{"formula": "amorphous MoO3 with 4.1 OH per nm² (a model of molybdenum's native oxide), carrying the product of Ru(chd)(CO)3 → Ru(chd)(CO)2* + CO", "case": "reaction Ru(chd)(CO)2* + H2 → Ru(chd)(CO)2(H2) (which leaves the surface), 1.46 nm² cell, gas at 10 Pa", "xc": "transition-state theory on r²SCAN+rVV10", "remark": "not checked against measurements; its electronic state is in doubt; one patch of a glass that a learned potential made; the precursor's own reaction is doubtful", "Arrhenius activation energy of desorption of the gaseous product (250 °C) [eV]": 1.07, "log10 of the prefactor of desorption of the gaseous product in s⁻¹ (250 °C)": 16.7, "log10 of the rate constant of desorption of the gaseous product in s⁻¹ (250 °C)": 6.4}
{"formula": "wz-CoO(0001) with 5.7 bridging OH nm⁻², as a model of the native oxide on cobalt", "case": "reaction RuCpEt(CO)2 → Ru(C5H5)Et(CO)* + CO (RuCpEt(CO)2 = dicarbonyl(cyclopentadienyl)(ethyl)ruthenium), 1.40 nm² cell, gas at 10 Pa", "xc": "transition-state theory on r²SCAN+rVV10", "remark": "this method missed its lab check on sticking probabilities; a higher saddle may lie on the way; other bonds change too; with estimated vibrations", "log10 of the net rate per site in s⁻¹, ignoring competing reactions (150 °C)": -13.1, "log10 of the net rate per site in s⁻¹, ignoring competing reactions (250 °C)": -11.0, "log10 of the net rate per site in s⁻¹, ignoring competing reactions (350 °C)": -9.5, "log10 of the net rate per site in s⁻¹, ignoring competing reactions (450 °C)": -8.4}
{"formula": "hydroxylated hexagonal La2O3(0001) slab with a surface OH concentration of 10.0 nm⁻²", "case": "reaction [C6H6N]* + HfCl4 → Cl* + [C6H6N]HfCl3 at a full inhibitor layer of aniline (bound by aniline + OH* → C6H6N* + H2O; 3.3 per nm²), 1.20 nm² cell", "xc": "HSE06-D3(BJ)//r²SCAN+rVV10", "remark": "not checked against measurements; other bonds change too; the slab has a lower form; the surface has many forms, and lower ones may exist", "reaction energy (from the separated reactants to the separated products) [eV]": 0.24}
{"formula": "bare Cu(111)", "case": "SiH3(NSi2H6) adsorbed on a full inhibitor layer of butanethiol (bound by BuSH → C4H9S* + ½ H2; 6.1 per nm²), 1.48 nm² cell", "xc": "optB88-vdW//r²SCAN+rVV10", "remark": "not checked against measurements", "molecular adsorption energy (negative if bound) [eV]": -0.49}
{"formula": "clean TiN(100) surface", "case": "TiBr4 adsorbed, 1.16 nm² cell", "xc": "transition-state theory on r²SCAN+rVV10", "remark": "not checked against measurements", "Arrhenius activation energy of molecular desorption (250 °C) [eV]": 4.23, "log10 of the prefactor of molecular desorption in s⁻¹ (250 °C)": 18.3, "log10 of the rate constant of molecular desorption in s⁻¹ (150 °C)": -32.2, "log10 of the rate constant of molecular desorption in s⁻¹ (250 °C)": -22.5, "log10 of the rate constant of molecular desorption in s⁻¹ (350 °C)": -16.0, "log10 of the rate constant of molecular desorption in s⁻¹ (450 °C)": -11.3}
{"formula": "pristine W(110)", "case": "reaction Hf(NMe2)4 → Hf(NMe2)3* + NMe2* (Hf(NMe2)4 = tetrakis(dimethylamido)hafnium) at a full inhibitor layer of butyltrihydroxysilane (bound by Si(nBu)(OH)3 → SiC4H11O3* + ½ H2; 5.4 per nm²), less one molecule per cell,, 1.48 nm² cell", "xc": "r²SCAN+rVV10", "remark": "not checked against measurements; from a constrained structure, not a true saddle; the inhibitors move aside, over an unknown barrier; the reference layer relaxed to a lower form", "transition-state energy (relative to the separated reactants) [eV]": 4.55, "activation barrier (from the adsorbed state) [eV]": 5.17, "shift of the transition-state energy by the inhibitor (inhibited less uninhibited surface, each at its best site) [eV]": 8.13}
{"formula": "amorphous Si3N4 with 4.3 NH2 and 4.3 NH per nm²", "case": "reaction N-H* + Al(iBu)3 → N-Al(iBu)2* + isobutane (Al(iBu)3 = triisobutylaluminium), 2.33 nm² cell", "xc": "r²SCAN+rVV10", "remark": "one patch of a glass that a learned potential made; the slab has a lower form", "Bader charge of the reacting H atom at the transition state [e]": 0.49, "Bader charge of the reacting Al atom at the transition state [e]": 2.40}
{"formula": "amorphous HfO2 with 6.7 OH per nm²", "case": "reaction [C2H3O2]* + Hf(NO3)4 → NO3* + [C2H3O2]Hf(NO3)3* at a full inhibitor layer of acetic acid (bound by AcOH + OH* → C2H3O2* + H2O; 6.7 per nm²), less one molecule per cell,, 1.19 nm² cell", "xc": "HSE06-D3(BJ)//r²SCAN+rVV10", "remark": "not checked against measurements; one patch of a glass that a learned potential made", "reaction energy (from the separated reactants to the adsorbed products) [eV]": -0.43}
{"formula": "pristine Ru(0001)", "case": "reaction Hf(NMe2)4 → C8H23HfN4* + H* (by C-H scission; Hf(NMe2)4 = tetrakis(dimethylamido)hafnium) at a full inhibitor layer of butyltrihydroxysilane (bound by Si(nBu)(OH)3 → SiC4H11O3* + ½ H2; 5.1 per nm²), less one molecule per cell,, 1.57 nm² cell, gas at 10 Pa", "xc": "transition-state theory on optB88-vdW//r²SCAN+rVV10", "remark": "not checked against measurements; from a constrained structure, not a true saddle; the final products' energy is unknown; the reference layer relaxed to a lower form; with estimated vibrations", "log10 of the net rate per site in s⁻¹, ignoring competing reactions (150 °C)": -28.0, "log10 of the net rate per site in s⁻¹, ignoring competing reactions (250 °C)": -23.9, "log10 of the net rate per site in s⁻¹, ignoring competing reactions (350 °C)": -21.1}
{"formula": "O-MoH(C5H5)2*-modified a-Ta2O5 (4.7 OH per square nanometre), the chemisorbed product of O-H* + MoCp2H2 → O-MoH(C5H5)2* + H2", "case": "reaction MoH(C5H5)2* + H2 → MoH2(C5H5)* + CpH, 1.27 nm² cell, gas at 10 Pa", "xc": "transition-state theory on ωB97M-V//r²SCAN+rVV10", "remark": "not checked against measurements; one patch of a glass that a learned potential made; the precursor's own reaction is doubtful; the slab has a lower form", "log10 of the rate constant of the reaction from the adsorbed state in s⁻¹ (250 °C)": -12.4}
{"formula": "disordered RuO2 layer on Ru(0001), with 3.8 OH per nm² (a model of ruthenium's native oxide)", "case": "reaction Ru(EtCp)2 → C14H17Ru* + H* (by C-H scission; Ru(EtCp)2 = bis(ethylcyclopentadienyl)ruthenium) at a full inhibitor layer of acetic acid (bound by AcOH + OH* → C2H3O2* + H2O; 3.8 per nm²), 1.57 nm² cell, gas at 10 Pa", "xc": "transition-state theory on optB88-vdW//r²SCAN+rVV10", "remark": "not checked against measurements; an unconfirmed saddle; its electronic state is in doubt; one patch of a glass that a learned potential made; the product can fall back, so it assumes a further step that takes 1 s; with estimated vibrations", "log10 of the net rate per site in s⁻¹, ignoring competing reactions (150 °C)": -13.0, "log10 of the net rate per site in s⁻¹, ignoring competing reactions (250 °C)": -12.6, "log10 of the net rate per site in s⁻¹, ignoring competing reactions (350 °C)": -12.9}
{"formula": "a-SiO2 with an OH site density of 4.1 sites/nm²", "case": "reaction O-[C5H10F3Si]* + Ru(EtCp)2 → O-Ru(EtCp)* + [C5H10F3Si]EtCp (Ru(EtCp)2 = bis(ethylcyclopentadienyl)ruthenium) at a full inhibitor layer of (dimethylamino)dimethyl(3,3,3-trifluoropropyl)silane (bound by SiMe2(C2H4CF3)(NMe2) + H* → SiC5H10F3* + C2H7N; 2.1 per nm²), 1.45 nm² cell, gas at 10 Pa", "xc": "transition-state theory on ωB97M-V//r²SCAN+rVV10", "remark": "not checked against measurements; a higher saddle may lie on the way; one patch of a glass that a learned potential made; the slab has a lower form; with estimated vibrations", "log10 of the net rate per site in s⁻¹, ignoring competing reactions (150 °C)": -42.1, "log10 of the net rate per site in s⁻¹, ignoring competing reactions (250 °C)": -33.2, "log10 of the net rate per site in s⁻¹, ignoring competing reactions (350 °C)": -27.3}
{"formula": "a-Al2O3 with an OH site density of 7.2 sites/nm²", "case": "reaction butanal → butanal* (bound by its C and its O, with one of the surface's OH pulled off it and onto the C in the product's settled form), 1.11 nm² cell, gas at 10 Pa", "xc": "transition-state theory on rev-vdW-DF2//r²SCAN+rVV10", "remark": "this method missed its lab check on sticking probabilities; includes a surface proton's move; one patch of a glass that a learned potential made; the slab has a lower form", "Arrhenius activation energy of the reaction from the adsorbed state (250 °C) [eV]": 1.33, "log10 of the rate constant of the reaction from the adsorbed state in s⁻¹ (250 °C)": -1.1, "log10 of the forward rate per site in s⁻¹, ignoring the reverse reaction (250 °C)": -5.9}
{"formula": "(110) face of molybdenum with a half monolayer of atomic oxygen adsorbed in threefold hollow positions (2×1 periodicity)", "case": "reaction Ru(EtCp)2 → C14H17Ru* + H* (by C-H scission, with the H going to the surface's O; Ru(EtCp)2 = bis(ethylcyclopentadienyl)ruthenium), 1.12 nm² cell", "xc": "r²SCAN+rVV10", "remark": "crowded by its periodic images", "Bader charge of the reacting Mo atom at the transition state [e]": 0.35, "Bader charge of the reacting O atom at the transition state [e]": -1.12, "Bader charge of the reacting C atom at the transition state [e]": -0.37, "Bader charge of the reacting H atom at the transition state [e]": 0.13}
{"formula": "Si(100)-(2×1) surface with one NH2 and one H per dimer and all NH2 groups aligned on one side of the row", "case": "reaction Si-H* + Ru(tmm)(CO)3 → Si-Ru(CO)3(tmm·H)* (Ru(tmm)(CO)3 = tricarbonyl(trimethylenemethane)ruthenium), 1.18 nm² cell, gas at 10 Pa", "xc": "transition-state theory on r²SCAN+rVV10", "remark": "this method missed its lab check on sticking probabilities; from a constrained structure, not a true saddle; the product can fall back, so it assumes a further step that takes 1 s; with estimated vibrations", "log10 of the net rate per site in s⁻¹, ignoring competing reactions (150 °C)": -16.3, "log10 of the net rate per site in s⁻¹, ignoring competing reactions (250 °C)": -13.5, "log10 of the net rate per site in s⁻¹, ignoring competing reactions (350 °C)": -11.5, "log10 of the net rate per site in s⁻¹, ignoring competing reactions (450 °C)": -10.7}
{"formula": "bare TaN(100) (cubic, distorted)", "case": "reaction Ta(NMe2)5 → Ta(NMe2)4* + NMe2* (Ta(NMe2)5 = pentakis(dimethylamido)tantalum) at a full inhibitor layer of aniline (bound by aniline → C6H6N* + ½ H2; 3.9 per nm²), less one molecule per cell,, 1.54 nm² cell, gas at 10 Pa", "xc": "transition-state theory on optB88-vdW//r²SCAN+rVV10", "remark": "not checked against measurements; from a constrained structure, not a true saddle; its electronic state is in doubt; the ideal slab's distortion is peculiar to this cell; with estimated vibrations", "Arrhenius activation energy of the reaction from the adsorbed state (250 °C) [eV]": 2.45, "log10 of the rate constant of the reaction from the adsorbed state in s⁻¹ (250 °C)": -13.4, "log10 of the reaction probability per collision (250 °C)": -21.7}
{"formula": "amorphous TiO2 with 4.1 OH/nm², functionalized by O-H* + MoOCl4 → O-MoOCl3* + HCl", "case": "reaction MoOCl3* + H2 → MoHCl3(OH)*, 1.46 nm² cell, gas at 10 Pa", "xc": "transition-state theory on ωB97M-V//r²SCAN+rVV10", "remark": "not checked against measurements; one patch of a glass that a learned potential made; the product can fall back, so it assumes a further step that takes 1 s; with estimated vibrations", "log10 of the net rate per site in s⁻¹, ignoring competing reactions (150 °C)": -18.9, "log10 of the net rate per site in s⁻¹, ignoring competing reactions (250 °C)": -16.1, "log10 of the net rate per site in s⁻¹, ignoring competing reactions (350 °C)": -15.1, "log10 of the net rate per site in s⁻¹, ignoring competing reactions (450 °C)": -14.4}
{"formula": "bare Co(0001)", "case": "tricarbonyl(1,3-cyclohexadiene)ruthenium adsorbed, 0.84 nm² cell, gas at 10 Pa", "xc": "transition-state theory on rev-vdW-DF2//r²SCAN+rVV10", "remark": "this method missed its lab check on desorption", "log10 of the equilibrium fractional coverage by the intact molecule, ignoring reactions (250 °C)": 0.0}
{"formula": "amorphous WO3 with 4.1 OH per nm² (a model of tungsten's native oxide), carrying the product of O-H* + Ru(EtCp)(dmpd) → O-Ru(EtCp)* + Hdmpd", "case": "reaction Ru(EtCp)* + H2 → RuH(EtCp)* + H* (with that H on an atom that held the fragment), 1.46 nm² cell, gas at 10 Pa", "xc": "transition-state theory on rev-vdW-DF2//r²SCAN+rVV10", "remark": "not checked against measurements; one patch of a glass that a learned potential made; the adsorbed and transition states count from slightly different forms of the surface; the precursor's own reaction is doubtful; the reference surface relaxed to a lower form", "log10 of the rate constant of the reaction from the adsorbed state in s⁻¹ (250 °C)": 1.9}
{"formula": "H-terminated Si0.5Ge0.5(100)-(2×1) (one H per dimer atom)", "case": "Si3H8 adsorbed, 1.22 nm² cell", "xc": "transition-state theory on r²SCAN+rVV10", "remark": "not checked against measurements; one random arrangement of the alloy", "log10 of the rate constant of molecular desorption in s⁻¹ (150 °C)": 12.8}
{"formula": "adsorbate-free (111) surface of CoSi2 whose outermost trilayer is Si-Co-Si", "case": "HfCl4 adsorbed on a full inhibitor layer of (dimethylamino)trimethylsilane (bound by SiMe3(NMe2) → SiC5H14N* + H*; 2.7 per nm²), 1.10 nm² cell", "xc": "transition-state theory on optB88-vdW//r²SCAN+rVV10", "remark": "not checked against measurements; with estimated vibrations", "log10 of the rate constant of molecular desorption in s⁻¹ (150 °C)": 11.9, "log10 of the rate constant of molecular desorption in s⁻¹ (250 °C)": 12.8}
{"formula": "pristine Ge(100) with tilted dimers in a p(2×2) arrangement", "case": "(tert-butyl)phosphine adsorbed, 1.28 nm² cell, gas at 10 Pa", "xc": "transition-state theory on rev-vdW-DF2//r²SCAN+rVV10", "remark": "this method missed its lab check on desorption", "log10 of the equilibrium fractional coverage by the intact molecule, ignoring reactions (250 °C)": -1.8}